Simulation summary

At the DFT-r2SCAN level, the Al_{Ge} defect in Si2GeO6 (C2) (1 of 4 replaced) shows a substitution energy of -1.11 eV. At the DFT-PBEsol level, the (10-11) surface of PtTe (platinum telluride) (R-3m) (d_slab = 6.8 Å) shows a surface energy of 0.67 J/m2. According to PBE+D3(BJ), a 2D sheet of Sb2Te3 (Pnma) (layer count 1) has an electron affinity of 4.01 eV. At the DFT-PBE level, the neutral Ge_{Si} defect (next to 3 Mo, 5 Si and 2 W) in W2MoGeSi5 (Cm) (periodic cell with 27 atoms) shows a mean outward shift of the defect site's first shell of neighbours of 0.023 Å and a largest shift of a host atom of 0.032 Å. According to DFT-PBEsol, the (010) surface of ZrTiSi2 (P21/m) (5.5 Å film) has a work function of 3.94 eV. According to DFT-r2SCAN, the O_{N} defect (next to 3 Al and 3 Nb) in Nb2AlN3 (niobium aluminum nitride) (C2/m) (1 of 18 replaced) has a density of states within about 0.4 eV of the Fermi level of 0.303 states/eV per atom. At the PBE+D3(BJ) level, a sheet of ScSbSeTe2 (R3m) (3 layers) shows a cleavage energy of 0.81 J/m2. According to PBE+D3(BJ), a 2D sheet of SnSSe (P2/m) (2 layers thick) has a mean distance to the nearest neighbour of 2.636 Å, a height between the outermost atoms of 9.210 Å and a mean spacing of the layers of 5.957 Å. According to DFT-PBE, the N_{O} defect (3-fold site) in monoclinic ZnWO4 (12.5% N doping) has a net spin moment of the cell of 1 μB and a largest spin moment on one atom of 0.272 μB. At the DFT-r2SCAN level, the zinc-blende AlAs(110) surface (F-43m) (d_slab = 6.0 Å) shows a surface energy of 0.92 J/m2. At the DFT-PBE level, the (001) surface of Ta3Nb2 intermetallic (C2/m) (d_slab = 15.4 Å) shows a work function of 3.72 eV. At the HSE06@PBE level, the neutral P_{As} defect in In2Al2P3As (Pm) (periodic cell with 32 atoms) (remark: doubtful: the k-points may have missed a band edge, or a crossing of bands) shows a calculated widest gap near the Fermi level of 1.900 eV and a calculated gap between filled and empty levels of 1.900 eV. According to DFT (LDA), Pt2Mo-type VNi2 (Immm) (remark: doubtful: it includes the strain energy of another functional's geometry) has a formation energy of -0.27 eV/atom. According to DFT (LDA), the (110) surface of RuCuAl2 (P4/mmm) (6.4 Å film) has a work function of 4.97 eV. At the DFT-PBEsol level, a 2D sheet of Sc3Sb3Se2STe6 (remark: doubtful) shows an electron affinity of 3.50 eV. At the DFT-PBE level, the (11-20) surface of CsK3Cl4 (cesium potassium chloride) (R-3m) (d_slab = 9.2 Å) shows a surface energy of 0.21 J/m2. According to DFT (LDA), the (0001) surface of Zr3N2 (R-3c) (5.2 Å film) (remark: doubtful: it includes the strain energy of another functional's geometry) has a surface energy of 2.69 J/m2. At the r2SCAN+SOC level, a sheet of TaTi2Se6 (C2/m) (1 layer) shows a density of states within about 0.2 eV of the Fermi level of 0.426 states/eV per atom. According to DFT-PBEsol, the (100) surface of LiTiO2 (lithium titanium oxide) (I41/amd) (d_slab = 10.2 Å) (remark: doubtful: it includes the strain energy of another functional's geometry) has a surface energy of 1.14 J/m2. According to DFT-PBEsol, Zn2TiSnO6 (zinc titanium tin oxide) (R3) has a density of 6.010 g/cm³, a mean distance to the nearest neighbour of 1.959 Å, a lattice constant a of 5.196 Å, a lattice constant c of 13.94 Å and a mean distance from Zn to its 6 nearest neighbours of 2.141 Å. At the DFT-PBEsol level, a 2D sheet of NbWS2Se2 (Cm) (layer count 1) shows a density of states within about 0.2 eV of the Fermi level of 0.543 states/eV per atom. At the DFT-PBEsol level, the (010) surface of orthorhombic MgSiN2 (Pna21) (12.9 Å film) shows a mean distance to the nearest neighbour of 1.801 Å, a distance between the film's outermost nuclei of 11.71 Å and a shortest distance between two atoms of 1.644 Å. At the DFT-PBE level, the hexagonal Li3P(10-10) surface (d_slab = 10.9 Å) shows an electron affinity of 3.57 eV. According to DFT-PBEsol, a 2D sheet of HfZr3S12 (hafnium zirconium sulfide) has an energy of mixing from ZrS3 and HfS3 as such sheets of 0.082 meV/atom. At the DFT-PBEsol level, alpha-TeO2 (P41212) shows a lattice constant a of 4.821 Å, a lattice constant c of 7.447 Å, a density of 6.125 g/cm³, a mean distance to the nearest neighbour of 1.918 Å and a shortest distance between two atoms of 1.918 Å. Measurements on TeO2 (P41212) find a = 4.796, c = 7.626 Å (paratellurite, single crystal) and a density of 6.018 g/cm³ (paratellurite, 298 K, X-ray diffraction). At the DFT-PBEsol level, ZrTiSi4 (Amm2) (remark: doubtful: it includes the strain energy of another functional's geometry) shows a formation energy of -0.70 eV/atom. At the DFT-r2SCAN level, the (110) surface of PdSn4 intermetallic (Ccce) (d_slab = 8.4 Å) shows a work function of 4.32 eV. According to rVV10, WMoO6 (tungsten molybdenum oxide) (Pmc21) has a formation energy of -2.18 eV/atom. According to DFT-PBE, the (100) surface of PbCdSe2 (lead cadmium selenide) (Pmn21) (d_slab = 4.0 Å) has an ionization potential of 5.15 eV. At the DFT (LDA) level, black As shows a density of states within about 0.2 eV of the Fermi level of 0.038 states/eV per atom. At the PBE+U level, the (100) surface of HfTiO4 (hafnium titanium oxide) (I-4m2) (d_slab = 7.8 Å) shows an ionization potential of 6.63 eV. According to AM05, TaW intermetallic (Cmmm) has a density of states within about 0.2 eV of the Fermi level of 0.724 states/eV per atom and a mean Fermi velocity of 6.550 10⁵ m/s.